Computed values

Formula	Space group	System	Method	Remark	log10 of the fluorine solubility (atoms per host atom) at 100 °C	log10 of the fluorine solubility (atoms per host atom) at 400 °C	log10 of the fluorine solubility (atoms per host atom) at 800 °C
niobium monocarbide	No. 225	interstitial fluorine (F_i), F takes a site of C and pushes that atom out, under 1 bar of F2, if no compound forms	RPBE on rescaled r2SCAN geometries	not checked against measurements; the defect's cell may have distorted, which slightly raises its energy	-27.2	-16.4	-11.2
tantalum diboride	No. 191	interstitial fluorine (F_i), under 1 bar of F2, if no compound forms	PBEsol on rescaled r2SCAN geometries	not checked against measurements; the real crystal is probably full of vacancies, unlike this ideal one	-52.5	-31.1	-21.2
hafnium monocarbide	No. 225	interstitial fluorine (F_i), F takes a site of C and pushes that atom out, under 1 bar of F2, if no compound forms	PBEsol on rescaled r2SCAN geometries	not checked against measurements	-7.5	-5.5	-4.5
Ta5N6	No. 193	interstitial fluorine (F_i), under 1 bar of F2, if no compound forms	PBEsol on rescaled r2SCAN geometries	not checked against measurements; the real crystal is probably full of vacancies, unlike this ideal one	-7.6	-6.3	-5.7
molybdenum phosphide	No. 187	interstitial fluorine (F_i), under 1 bar each of HF and H2, if no compound forms	r2SCAN+rVV10 on rescaled r2SCAN geometries	not checked against measurements	-49.8	-30.0	-20.7
zirconium	No. 194	F–vacancy complex, vacancies in equilibrium, under 1 bar each of HF and H2, if no compound forms	PBEsol on rescaled r2SCAN geometries	not checked against measurements	-11.8	-8.2	-6.4
niobium mononitride	No. 187	interstitial fluorine (F_i), under 1 bar of F2, if no compound forms	RPBE on rescaled r2SCAN geometries	not checked against measurements	-21.4	-14.1	-10.8